Relaxed structures from a DFT study of Mg on Al's site at the P core of the 30° Shockley partial in AlP (F-43m)

They can include metastable forms and reference structures, such as a clean host or a free molecule. Learned potentials proposed many of the starting structures, and made any amorphous part.

The defect in the dipole's cell (Al287MgP288, charge -2, net moment 1 μB), relaxed in r2SCAN:
576
Lattice="20.7067 -18.9869 0.9243 19.6401 18.9869 -0.847 0 0 15.4947" pbc="T T T"
P 12.064 9.082 -0.373
Al 14.316 9.861 -0.254
Al 27.745 9.871 -0.296
P 16.595 5.913 -0.212
P 23.322 5.913 -0.173
Al 18.834 6.697 -0.174
Al 25.552 6.7 -0.224
P 18.814 9.069 -0.184
P 25.521 9.067 -0.223
Al 21.052 9.857 -0.175
P 14.344 12.239 -0.225
Al 23.289 13.019 -0.161
Al 23.389 3.544 -0.121
P 21.055 12.228 -0.136
Al 16.593 13.026 -0.148
P 16.654 15.398 -0.058
P 23.307 15.388 -0.08
Al 14.658 0.366 0.026
Al 18.904 16.204 -0.032
P 12.541 -0.517 0.144
Al 25.948 -2.758 0.21
Al 12.576 -2.837 0.293
P 30.561 -3.47 0.357
Al 10.365 -6.08 0.463
Al 30.541 -5.866 0.452
P 10.404 -3.765 0.487
P 8.103 -6.767 0.587
Al 5.889 -2.792 0.709
Al 32.831 -2.723 0.793
P 5.89 -0.414 0.897
P 39.784 -0.407 1.038
Al 3.747 0.429 0.961
Al 37.573 0.394 1.095
P 33.002 -0.367 1.181
P 4.076 2.787 1.171
Al 6.366 3.54 1.235
P 6.416 5.922 1.327
Al 33.313 3.613 1.42
P 33.353 5.974 1.462
Al 8.678 6.692 1.485
Al 10.94 9.897 1.542
P 11.017 2.692 1.562
P 31.085 2.92 1.572
P 13.208 5.906 1.628
Al 28.885 6.758 1.603
P 28.871 9.113 1.624
P 9.226 -0.617 1.706
Al 13.254 3.522 1.686
P 26.674 5.924 1.708
Al 15.454 6.694 1.712
P 15.446 9.072 1.694
Al 24.405 9.857 1.723
P 29.005 -0.418 1.846
P 17.797 2.758 1.804
P 24.512 2.757 1.821
Al 20.028 3.544 1.823
Al 26.732 3.552 1.759
P 19.967 5.914 1.769
Al 22.2 6.7 1.763
P 22.172 9.07 1.758
Al 17.69 9.858 1.751
P 17.707 12.232 1.79
P 24.399 12.223 1.759
Al 19.948 13.025 1.811
Al 11.366 0.343 1.94
Al 24.648 0.389 1.93
P 19.995 15.398 1.897
Al 22.233 16.205 1.881
P 15.76 -0.405 1.999
P 22.428 -0.406 1.96
Al 17.96 0.391 1.965
P 18.084 -16.218 2.133
Al 20.318 -15.417 2.096
P 20.331 -3.561 2.096
Al 15.858 -2.773 2.124
Al 22.563 -2.773 2.099
P 20.389 -13.043 2.169
Al 22.632 -12.254 2.176
Al 15.94 -12.239 2.228
P 22.655 -9.88 2.2
Al 18.175 -9.086 2.205
Al 24.901 -9.095 2.241
P 18.155 -6.718 2.186
P 24.893 -6.72 2.21
Al 20.387 -5.929 2.166
P 13.662 -3.614 2.237
P 27.096 -3.555 2.185
Al 29.336 -2.731 2.224
Al 31.063 0.645 2.172
P 15.945 -9.874 2.252
Al 13.69 -5.968 2.274
Al 27.137 -5.926 2.277
Al 9.236 -2.919 2.347
P 29.404 -9.902 2.373
Al 11.476 -9.125 2.381
P 11.47 -6.777 2.411
P 31.667 -6.695 2.419
Al 6.988 -5.978 2.536
Al 33.927 -5.939 2.626
P 6.996 -3.621 2.599
P 33.98 -3.565 2.714
Al 7.227 0.369 2.703
Al 36.25 -2.783 2.811
P 2.701 -0.406 2.893
Al 0.506 0.404 2.938
P 36.457 -0.416 3.013
Al 34.239 0.363 3.108
P 7.538 2.71 3.159
P 34.387 2.754 3.323
Al 9.834 3.45 3.447
P 9.815 5.855 3.441
Al 32.241 6.745 3.42
Al 30.032 3.68 3.545
P 29.994 6.028 3.535
Al 12.061 6.684 3.544
P 12.064 9.078 3.5
Al 25.555 6.713 3.648
P 25.528 9.081 3.65
Al 14.315 9.864 3.62
Al 27.754 9.887 3.575
P 14.411 2.75 3.667
P 27.855 2.759 3.687
Al 16.652 3.537 3.724
Al 23.387 3.548 3.75
P 16.595 5.912 3.663
P 23.327 5.919 3.699
Al 18.836 6.698 3.7
P 18.818 9.072 3.689
Al 21.057 9.863 3.699
P 14.337 12.244 3.65
P 21.068 12.235 3.736
Al 16.588 13.026 3.729
Al 23.305 13.032 3.712
Al 27.965 0.373 3.817
P 21.163 2.757 3.77
P 16.642 15.4 3.824
P 23.353 15.405 3.786
Al 18.892 16.202 3.847
P 19.097 -0.405 3.903
P 25.744 -0.404 3.896
Al 14.569 0.381 3.891
Al 21.307 0.388 3.886
P 21.421 -16.208 4.028
Al 23.674 -15.413 4.039
Al 19.205 -2.772 4.026
P 12.343 -0.424 3.977
Al 16.97 -15.426 4.083
P 23.747 -13.038 4.116
Al 19.272 -12.254 4.114
P 19.291 -9.881 4.139
Al 21.528 -9.091 4.133
P 21.515 -6.719 4.111
Al 17.035 -5.933 4.126
Al 23.755 -5.933 4.134
P 16.986 -3.567 4.062
P 23.702 -3.564 4.057
Al 12.507 -2.788 4.138
Al 25.939 -2.764 4.091
P 17.039 -13.05 4.151
Al 26.003 -12.26 4.178
P 26.033 -9.878 4.19
Al 14.831 -9.099 4.205
P 14.815 -6.74 4.2
P 28.297 -6.695 4.237
P 30.572 -3.46 4.227
P 12.604 -9.889 4.296
Al 28.285 -9.086 4.287
Al 10.329 -5.947 4.333
Al 30.544 -5.861 4.324
P 10.293 -3.574 4.344
P 8.102 -6.741 4.459
Al 5.956 -2.781 4.579
Al 32.865 -2.751 4.656
P 6.147 -0.406 4.687
Al 3.92 0.398 4.785
Al 31.124 0.645 4.764
P 39.735 -0.409 4.931
Al 37.525 0.394 4.989
P 4.108 2.77 5.032
P 33.189 -0.43 5.077
Al 6.388 3.528 5.096
P 6.426 5.914 5.186
Al 33.335 3.619 5.286
P 33.361 5.978 5.339
Al 8.688 6.677 5.35
Al 10.94 9.896 5.414
P 11.003 2.706 5.461
P 31.127 2.9 5.459
P 13.209 5.906 5.508
Al 28.881 6.772 5.486
P 28.87 9.126 5.5
Al 13.251 3.523 5.578
Al 26.724 3.559 5.61
P 19.969 5.915 5.643
P 26.672 5.931 5.577
Al 15.456 6.695 5.587
Al 22.203 6.702 5.636
P 15.448 9.073 5.566
P 22.174 9.071 5.631
Al 17.693 9.86 5.624
Al 24.407 9.86 5.597
P 24.401 12.226 5.636
P 17.803 2.759 5.68
P 24.505 2.76 5.691
Al 20.034 3.544 5.698
P 17.714 12.234 5.66
Al 19.956 13.029 5.681
Al 22.254 16.212 5.742
P 15.742 -0.405 5.825
P 22.414 -0.409 5.841
P 29.182 -0.354 5.752
Al 17.952 0.39 5.812
Al 24.624 0.391 5.813
P 20.011 15.402 5.762
Al 11.239 0.366 5.917
P 18.071 -16.217 6.008
Al 20.309 -15.416 5.972
P 20.385 -13.042 6.044
Al 20.387 -5.931 6.044
P 20.331 -3.563 5.976
Al 15.847 -2.772 5.983
Al 22.561 -2.774 5.977
Al 15.946 -12.239 6.104
Al 22.627 -12.248 6.052
P 15.95 -9.876 6.133
P 22.655 -9.874 6.073
Al 18.178 -9.086 6.082
Al 24.902 -9.088 6.115
P 18.157 -6.719 6.065
P 24.901 -6.711 6.084
Al 13.681 -5.943 6.13
Al 27.146 -5.909 6.148
P 13.635 -3.58 6.068
P 27.119 -3.533 6.056
Al 29.365 -2.695 6.097
P 29.408 -9.912 6.24
Al 11.472 -9.106 6.234
P 11.46 -6.752 6.24
P 31.665 -6.696 6.292
Al 6.989 -5.969 6.42
Al 9.223 -2.854 6.366
Al 33.924 -5.938 6.508
P 6.994 -3.616 6.5
P 33.97 -3.564 6.611
Al 36.238 -2.778 6.695
P 9.259 -0.561 6.704
P 2.764 -0.397 6.704
Al 7.174 0.395 6.72
Al 0.552 0.401 6.773
P 36.42 -0.407 6.926
Al 34.203 0.413 7.042
P 7.51 2.749 7.05
P 34.393 2.784 7.208
Al 9.816 3.459 7.344
P 9.811 5.865 7.318
Al 32.235 6.757 7.291
Al 30.008 3.637 7.394
P 29.999 5.998 7.399
Al 12.058 6.689 7.422
P 12.066 9.083 7.373
P 14.427 2.755 7.544
P 16.601 5.921 7.538
Al 25.554 6.707 7.524
P 25.525 9.075 7.524
Al 14.318 9.862 7.494
Al 27.748 9.887 7.451
P 14.346 12.24 7.522
Al 27.986 0.419 7.636
P 21.165 2.756 7.648
P 27.824 2.783 7.551
Al 16.659 3.548 7.6
Al 23.391 3.547 7.627
P 23.325 5.917 7.574
Al 18.84 6.703 7.574
P 18.82 9.076 7.563
Al 21.058 9.865 7.572
P 21.065 12.236 7.611
Al 16.597 13.027 7.599
Al 23.3 13.032 7.585
P 25.769 -0.395 7.745
P 16.66 15.399 7.689
P 23.335 15.402 7.664
Al 18.912 16.204 7.715
P 12.48 -0.424 7.802
P 19.072 -0.402 7.771
Al 14.653 0.387 7.764
Al 21.29 0.387 7.762
P 21.432 -16.211 7.891
Al 23.686 -15.418 7.898
P 16.968 -3.561 7.93
P 23.71 -3.559 7.93
Al 19.191 -2.77 7.897
Al 16.979 -15.42 7.965
P 17.044 -13.046 8.028
P 23.752 -13.042 7.98
Al 19.276 -12.252 7.99
Al 26.009 -12.268 8.041
P 19.296 -9.879 8.014
Al 21.532 -9.089 8.009
P 21.52 -6.718 7.986
Al 17.024 -5.928 7.998
Al 23.759 -5.929 8.007
Al 12.528 -2.79 8.015
Al 25.949 -2.757 7.958
P 26.034 -9.884 8.058
Al 14.82 -9.089 8.074
P 14.798 -6.726 8.063
P 28.294 -6.697 8.106
P 30.561 -3.47 8.104
P 12.587 -9.865 8.169
Al 28.283 -9.086 8.151
Al 10.362 -6.022 8.215
Al 30.541 -5.865 8.198
P 10.362 -3.7 8.231
P 8.108 -6.749 8.334
Al 5.924 -2.763 8.46
Al 32.831 -2.723 8.54
P 5.997 -0.389 8.62
Al 3.825 0.414 8.684
P 39.8 -0.407 8.788
Al 37.584 0.393 8.844
P 33 -0.368 8.929
P 4.087 2.783 8.911
Al 6.37 3.544 8.98
P 6.418 5.928 9.065
Al 33.313 3.614 9.167
P 33.353 5.975 9.207
Al 8.678 6.704 9.215
P 11.018 2.714 9.329
P 31.085 2.921 9.319
Al 28.886 6.766 9.35
Al 10.942 9.902 9.287
Al 13.254 3.533 9.45
P 13.213 5.916 9.38
P 15.45 9.078 9.442
P 28.872 9.122 9.37
Al 26.733 3.555 9.506
P 19.969 5.917 9.517
P 26.676 5.928 9.454
Al 15.458 6.7 9.462
Al 22.202 6.704 9.511
P 22.175 9.073 9.505
Al 17.694 9.863 9.498
Al 24.408 9.862 9.47
P 17.713 12.237 9.537
P 24.402 12.228 9.507
P 29.004 -0.418 9.594
P 17.801 2.761 9.557
P 24.513 2.759 9.569
Al 20.031 3.546 9.573
Al 19.955 13.03 9.557
P 20.008 15.403 9.643
Al 22.251 16.21 9.624
P 9.21 -0.567 9.686
P 15.753 -0.4 9.728
P 22.428 -0.405 9.706
Al 11.326 0.358 9.707
Al 17.955 0.393 9.7
Al 24.648 0.39 9.677
Al 20.324 -15.419 9.843
P 20.331 -3.56 9.843
Al 22.563 -2.772 9.846
P 18.089 -16.219 9.88
P 20.392 -13.045 9.917
Al 22.635 -12.256 9.923
P 22.657 -9.881 9.947
P 18.155 -6.717 9.932
Al 20.387 -5.928 9.914
P 27.096 -3.556 9.932
Al 15.842 -2.767 9.865
Al 31.061 0.646 9.919
Al 15.94 -12.238 9.976
P 15.946 -9.873 9.999
Al 18.176 -9.085 9.952
Al 24.903 -9.096 9.987
P 24.894 -6.721 9.957
Al 13.678 -5.941 10.008
Al 27.138 -5.926 10.023
P 13.635 -3.584 9.955
Al 29.336 -2.731 9.971
P 29.405 -9.892 10.108
Al 11.47 -9.094 10.131
Al 9.226 -2.839 10.141
P 11.455 -6.737 10.167
P 31.669 -6.692 10.165
Al 6.99 -5.965 10.286
Al 33.929 -5.937 10.372
P 7.001 -3.613 10.356
P 33.982 -3.564 10.461
Al 7.268 0.395 10.522
Al 36.252 -2.783 10.556
P 2.754 -0.401 10.629
Al 0.544 0.401 10.678
P 36.46 -0.415 10.757
Al 34.241 0.363 10.853
P 7.525 2.75 10.914
P 34.39 2.754 11.068
Al 9.818 3.507 11.195
P 9.805 5.903 11.17
Al 32.24 6.749 11.162
P 12.067 9.089 11.246
Al 30.032 3.682 11.291
P 29.994 6.03 11.28
Al 12.059 6.697 11.293
Al 27.757 9.892 11.322
P 14.411 2.753 11.419
P 27.855 2.76 11.433
P 16.598 5.917 11.412
P 23.327 5.919 11.446
Al 18.837 6.7 11.448
Al 25.556 6.715 11.395
P 18.819 9.074 11.437
P 25.529 9.083 11.397
Al 14.317 9.87 11.368
Al 21.057 9.864 11.446
P 14.34 12.249 11.397
P 21.164 2.757 11.519
Al 16.645 3.541 11.475
Al 23.387 3.549 11.498
P 21.068 12.237 11.484
Al 16.591 13.03 11.475
Al 23.305 13.033 11.459
P 23.351 15.407 11.54
P 19.088 -0.403 11.644
P 25.743 -0.405 11.643
Al 14.567 0.376 11.632
Al 21.301 0.388 11.631
Al 27.965 0.373 11.565
P 16.645 15.402 11.569
Al 18.896 16.204 11.59
P 12.387 -0.419 11.67
P 21.43 -16.211 11.773
Al 16.972 -15.427 11.829
Al 23.682 -15.417 11.78
P 16.979 -3.564 11.8
P 23.702 -3.564 11.804
Al 19.198 -2.77 11.769
Al 25.939 -2.765 11.838
P 17.041 -13.05 11.897
P 23.753 -13.041 11.862
Al 19.274 -12.254 11.86
Al 26.008 -12.259 11.921
P 19.292 -9.881 11.885
P 26.035 -9.877 11.936
Al 14.829 -9.09 11.946
Al 21.53 -9.091 11.88
P 14.809 -6.729 11.932
P 21.515 -6.719 11.858
Al 17.031 -5.929 11.869
Al 23.756 -5.934 11.881
Al 12.506 -2.746 11.877
P 12.603 -9.884 12.034
Al 28.287 -9.085 12.031
P 28.298 -6.695 11.983
P 30.573 -3.459 11.974
Al 10.322 -5.904 12.105
Al 30.545 -5.86 12.071
P 10.278 -3.521 12.149
P 8.105 -6.736 12.208
Al 5.956 -2.786 12.33
Al 32.865 -2.75 12.403
P 6.161 -0.411 12.482
Al 31.123 0.645 12.511
Al 3.931 0.398 12.556
P 39.745 -0.407 12.664
Al 37.532 0.395 12.73
P 33.189 -0.429 12.821
P 4.104 2.773 12.784
Al 6.378 3.544 12.845
P 6.425 5.926 12.938
Al 33.336 3.619 13.03
P 33.361 5.978 13.081
Al 8.687 6.691 13.097
P 10.951 2.79 13.163
P 31.127 2.901 13.205
Al 28.881 6.769 13.232
P 28.87 9.122 13.246
Al 10.941 9.901 13.162
Al 13.204 3.523 13.308
P 13.21 5.913 13.253
P 26.671 5.929 13.324
Al 15.452 6.699 13.334
P 15.448 9.076 13.313
Al 24.403 9.851 13.344
P 17.8 2.757 13.427
P 24.505 2.759 13.438
Al 20.03 3.542 13.446
Al 26.724 3.557 13.357
P 19.967 5.913 13.39
Al 22.2 6.698 13.384
P 22.17 9.066 13.379
Al 17.692 9.861 13.371
P 17.711 12.234 13.407
P 24.39 12.214 13.385
Al 19.952 13.028 13.428
P 29.181 -0.355 13.499
P 20.003 15.401 13.51
Al 22.242 16.21 13.49
P 15.748 -0.407 13.572
P 22.408 -0.409 13.587
Al 17.951 0.388 13.562
Al 24.62 0.389 13.56
Al 20.313 -15.417 13.716
P 20.327 -3.562 13.72
Al 15.846 -2.771 13.728
Al 22.558 -2.775 13.722
Mg 11.182 0.356 13.727
P 18.075 -16.217 13.754
P 20.388 -13.043 13.79
Al 15.946 -12.236 13.848
Al 22.631 -12.249 13.796
P 22.657 -9.875 13.82
Al 18.177 -9.084 13.827
P 18.154 -6.716 13.809
P 24.901 -6.712 13.831
Al 20.385 -5.929 13.789
P 13.639 -3.586 13.802
P 27.12 -3.535 13.803
Al 29.365 -2.696 13.845
P 15.948 -9.872 13.875
Al 24.905 -9.09 13.863
Al 13.685 -5.943 13.871
Al 27.148 -5.912 13.897
P 29.407 -9.901 13.989
Al 11.474 -9.116 13.976
P 11.468 -6.766 13.98
P 31.666 -6.693 14.04
Al 6.979 -5.993 14.166
Al 9.189 -2.879 14.207
Al 33.925 -5.936 14.256
P 6.969 -3.645 14.256
P 33.97 -3.562 14.357
Al 36.238 -2.776 14.44
P 2.743 -0.397 14.455
Al 0.537 0.403 14.518
Al 7.085 0.391 14.545
P 36.421 -0.406 14.666
Al 34.203 0.414 14.786
P 7.489 2.745 14.801
P 9.13 -0.615 14.954
P 34.392 2.785 14.954
Al 32.237 6.748 15.035
Al 9.804 3.477 15.057
Al 30.008 3.635 15.141
P 9.799 5.88 15.076
P 29.999 5.995 15.145
Al 12.053 6.688 15.163
P 14.408 2.737 15.275
P 27.824 2.781 15.298
Al 16.641 3.537 15.34
Al 27.985 0.417 15.383
P 21.163 2.754 15.394
P 19.07 -0.403 15.524
P 25.768 -0.397 15.491
Al 21.287 0.385 15.511
P 21.427 -16.21 15.641
Al 23.681 -15.415 15.647
Al 19.192 -2.77 15.645
Al 16.979 -15.419 15.71
P 23.751 -13.04 15.73
Al 19.275 -12.251 15.735
P 21.518 -6.717 15.732
Al 17.025 -5.929 15.745
P 16.97 -3.562 15.677
P 23.708 -3.559 15.675
P 17.043 -13.044 15.773
Al 26.009 -12.266 15.794
P 19.294 -9.878 15.759
P 26.034 -9.883 15.81
Al 14.822 -9.091 15.82
Al 21.532 -9.089 15.755
P 14.8 -6.728 15.809
Al 23.758 -5.93 15.753
P 12.591 -9.877 15.909
Al 28.285 -9.089 15.905
P 28.294 -6.699 15.857
